{"compound": "Ni27Os2O30(010)", "space_group": "P-1, triclinic", "system": "on: cation", "method": "r2SCAN+U", "remark": "with the H2O split", "H2O adsorption energy at a metal or metalloid cation site [eV]": -1.79, "cation-site adsorption energy of CO relative to that of H2O [eV]": 0.17}
{"compound": "In8ZrRu(BO3)10(013)", "space_group": "P-1, triclinic", "system": "on: cation", "method": "r²SCAN", "remark": "with the H2O split", "H2O adsorption energy at a metal or metalloid cation site [eV]": -1.77, "cation-site adsorption energy of CO relative to that of H2O [eV]": -1.25}
{"compound": "Rb2Cr4O13(101)", "space_group": "P21/c, monoclinic", "method": "r²SCAN", "H2O adsorption energy at a metal or metalloid cation site [eV]": -0.59, "CO adsorption energy at a metal or metalloid cation site [eV]": -0.18, "cation-site adsorption energy of CO relative to that of H2O [eV]": 0.41}
{"compound": "beta-oxovanadium(V) phosphate(001)", "space_group": "Pnma, orthorhombic", "system": "on: cation", "method": "r²SCAN", "H2O adsorption energy at a metal or metalloid cation site [eV]": -1.07, "NH3 adsorption energy at a metal or metalloid cation site [eV]": -1.38, "cation-site adsorption energy of H2O relative to that of NH3 [eV]": 0.31}
{"compound": "xenotime-type lutetium orthoarsenate(100)", "system": "on: cation", "method": "r²SCAN", "H2O adsorption energy at a metal or metalloid cation site [eV]": -0.96, "NH3 adsorption energy at a metal or metalloid cation site [eV]": -1.10, "cation-site adsorption energy of H2O relative to that of NH3 [eV]": 0.14}
{"compound": "AuCrO2", "space_group": "R-3m", "system": "(01-12) surface, on: cation", "method": "r2SCAN+U", "H2O adsorption energy at a metal or metalloid cation site [eV]": -1.03, "NH3 adsorption energy at a metal or metalloid cation site [eV]": -1.32, "cation-site adsorption energy of H2O relative to that of NH3 [eV]": 0.29}
{"compound": "Ca6ZnMnZr8O24(0001)", "space_group": "R3, rhombohedral", "system": "on: cation", "method": "r²SCAN", "H2O adsorption energy at a metal or metalloid cation site [eV]": -0.77, "NH3 adsorption energy at a metal or metalloid cation site [eV]": -0.93, "cation-site adsorption energy of H2O relative to that of NH3 [eV]": 0.16}
{"compound": "Ag2MnTeO6(0001)", "space_group": "P-31c, trigonal", "system": "on: cation", "method": "r2SCAN+U", "H2O adsorption energy at a metal or metalloid cation site [eV]": -0.66, "NH3 adsorption energy at a metal or metalloid cation site [eV]": -0.86, "cation-site adsorption energy of H2O relative to that of NH3 [eV]": 0.20}
{"compound": "MnTi2O6", "space_group": "P42/mnm", "system": "(110) surface, on: cation, u: Mn 0.8", "method": "r2SCAN+U with 0.8 eV on Mn", "remark": "with the H2O split", "H2O adsorption energy at a metal or metalloid cation site [eV]": -1.58, "cation-site adsorption energy of H2O relative to that of NH3 [eV]": 0.15}
{"compound": "HgMn4In2Te4O24(001)", "space_group": "P-1, triclinic", "system": "on: cation", "method": "r2SCAN+U", "H2O adsorption energy at a metal or metalloid cation site [eV]": -1.24, "NH3 adsorption energy at a metal or metalloid cation site [eV]": -1.91, "cation-site adsorption energy of H2O relative to that of NH3 [eV]": 0.67}
{"compound": "Fe2SiO4", "space_group": "Pnma", "system": "(010) surface, on: cation", "method": "r2SCAN+U", "H2O adsorption energy at a metal or metalloid cation site [eV]": -0.97, "NH3 adsorption energy at a metal or metalloid cation site [eV]": -1.21, "cation-site adsorption energy of H2O relative to that of NH3 [eV]": 0.24}
{"compound": "PtHfO4(010)", "space_group": "Cmmm, orthorhombic", "system": "on: cation", "method": "r²SCAN", "remark": "with the H2O split", "H2O adsorption energy at a metal or metalloid cation site [eV]": -1.64, "cation-site adsorption energy of H2O relative to that of NH3 [eV]": -0.16}
{"compound": "hafnium titanate (HfTiO4)", "space_group": "C2/c, monoclinic", "system": "(010) surface", "method": "r²SCAN", "H2O adsorption energy at a metal or metalloid cation site [eV]": -0.91, "NH3 adsorption energy at a metal or metalloid cation site [eV]": -1.03, "cation-site adsorption energy of H2O relative to that of NH3 [eV]": 0.12}
{"compound": "Cu2Ti3O7", "space_group": "P-1", "system": "(1-10) surface, on: cation", "method": "r2SCAN+U", "H2O adsorption energy at a metal or metalloid cation site [eV]": -0.94, "NH3 adsorption energy at a metal or metalloid cation site [eV]": -1.23, "cation-site adsorption energy of H2O relative to that of NH3 [eV]": 0.29}
{"compound": "MnTi7O16(2-12)", "space_group": "P-1, triclinic", "method": "r²SCAN", "remark": "with the H2O split", "H2O adsorption energy at a metal or metalloid cation site [eV]": -1.70, "cation-site adsorption energy of H2O relative to that of NH3 [eV]": 0.26}
{"compound": "Ra2CeOsO6(11-20)", "space_group": "P63/mmc, hexagonal", "method": "r²SCAN", "remark": "with the H2O split", "H2O adsorption energy at a metal or metalloid cation site [eV]": -2.40}
{"compound": "Ca2ScOsO6(100)", "space_group": "P21/c, monoclinic", "system": "on: cation", "method": "r²SCAN", "remark": "with the H2O split", "H2O adsorption energy at a metal or metalloid cation site [eV]": -2.28, "cation-site adsorption energy of CO relative to that of H2O [eV]": 0.64}
{"compound": "Li2CaHgAl6Si6O24(0001)", "space_group": "P-3, trigonal", "system": "on: cation", "method": "r²SCAN", "H2O adsorption energy at a metal or metalloid cation site [eV]": -0.90, "NH3 adsorption energy at a metal or metalloid cation site [eV]": -1.33, "cation-site adsorption energy of H2O relative to that of NH3 [eV]": 0.43}
{"compound": "diniobium pentoxide (Nb2O5)", "space_group": "C2/c, monoclinic", "system": "(101) surface, on: cation", "method": "r²SCAN", "H2O adsorption energy at a metal or metalloid cation site [eV]": -0.99, "NH3 adsorption energy at a metal or metalloid cation site [eV]": -1.32, "cation-site adsorption energy of H2O relative to that of NH3 [eV]": 0.33}
{"compound": "Bi5Ir3Mo12O48", "space_group": "P1", "system": "(001) surface, on: cation", "method": "r²SCAN", "H2O adsorption energy at a metal or metalloid cation site [eV]": -1.67, "NH3 adsorption energy at a metal or metalloid cation site [eV]": -2.58, "cation-site adsorption energy of H2O relative to that of NH3 [eV]": 0.91}
{"compound": "rutile TiO2", "space_group": "P42/mnm", "system": "(100) surface, on: cation", "method": "r²SCAN", "H2O adsorption energy at a metal or metalloid cation site [eV]": -1.18, "NH3 adsorption energy at a metal or metalloid cation site [eV]": -1.30, "cation-site adsorption energy of H2O relative to that of NH3 [eV]": 0.12}
{"compound": "CoGa5O9(0001)", "space_group": "P-3, trigonal", "method": "r²SCAN", "remark": "with the H2O split", "H2O adsorption energy at a metal or metalloid cation site [eV]": -1.20, "cation-site adsorption energy of H2O relative to that of NH3 [eV]": 0.19}
{"compound": "gamma′-divanadium pentoxide(100)", "system": "on: cation", "method": "r2SCAN+U", "H2O adsorption energy at a metal or metalloid cation site [eV]": -0.81, "NH3 adsorption energy at a metal or metalloid cation site [eV]": -1.09, "cation-site adsorption energy of H2O relative to that of NH3 [eV]": 0.27}
{"compound": "WO3", "space_group": "Fd-3m", "system": "(100) surface, on: cation", "method": "r2SCAN+U", "remark": "with the H2O split", "H2O adsorption energy at a metal or metalloid cation site [eV]": -1.52, "cation-site adsorption energy of H2O relative to that of NH3 [eV]": 0.35}
{"compound": "Magnéli phase Ti7O13(103)", "method": "r2SCAN+U", "H2O adsorption energy at a metal or metalloid cation site [eV]": -1.62, "CO adsorption energy at a metal or metalloid cation site [eV]": -0.88, "cation-site adsorption energy of CO relative to that of H2O [eV]": 0.73}
{"compound": "Mn2GeO6(001)", "space_group": "Pmma, orthorhombic", "method": "r²SCAN", "remark": "with the H2O split", "H2O adsorption energy at a metal or metalloid cation site [eV]": -1.56, "cation-site adsorption energy of H2O relative to that of NH3 [eV]": 0.20}
{"compound": "NiAs2O6(10-12)", "space_group": "P-31m, trigonal", "system": "on: cation, u: Ni 0", "method": "r2SCAN+U with 0 eV on Ni", "H2O adsorption energy at a metal or metalloid cation site [eV]": -1.26, "NH3 adsorption energy at a metal or metalloid cation site [eV]": -1.64, "cation-site adsorption energy of H2O relative to that of NH3 [eV]": 0.38}
{"compound": "TlCrO4Cl(001)", "space_group": "P4/n, tetragonal", "system": "on: cation", "method": "r2SCAN+U", "H2O adsorption energy at a metal or metalloid cation site [eV]": -0.81, "NH3 adsorption energy at a metal or metalloid cation site [eV]": -1.20, "cation-site adsorption energy of H2O relative to that of NH3 [eV]": 0.39}
{"compound": "gallium orthovanadate (GaVO4)", "space_group": "I-4, tetragonal", "system": "(100) surface, on: cation", "method": "r2SCAN+U", "remark": "with the H2O split", "H2O adsorption energy at a metal or metalloid cation site [eV]": -1.34, "cation-site adsorption energy of H2O relative to that of NH3 [eV]": 0.52}
{"compound": "copper(I) orthovanadate (Cu3VO4)", "space_group": "Pnma, orthorhombic", "system": "(100) surface", "method": "r2SCAN+U", "H2O adsorption energy at a metal or metalloid cation site [eV]": -0.52, "NH3 adsorption energy at a metal or metalloid cation site [eV]": -0.84, "cation-site adsorption energy of H2O relative to that of NH3 [eV]": 0.32}
{"compound": "Ti2SiO5", "space_group": "I41/amd", "system": "(001) surface, on: cation", "method": "r2SCAN+U", "H2O adsorption energy at a metal or metalloid cation site [eV]": -1.10, "NH3 adsorption energy at a metal or metalloid cation site [eV]": -1.16, "cation-site adsorption energy of H2O relative to that of NH3 [eV]": 0.06}
{"compound": "Ti15SiO32(001)", "space_group": "P1, triclinic", "system": "on: cation", "method": "r2SCAN+U", "H2O adsorption energy at a metal or metalloid cation site [eV]": -0.98, "NH3 adsorption energy at a metal or metalloid cation site [eV]": -1.19, "cation-site adsorption energy of H2O relative to that of NH3 [eV]": 0.21}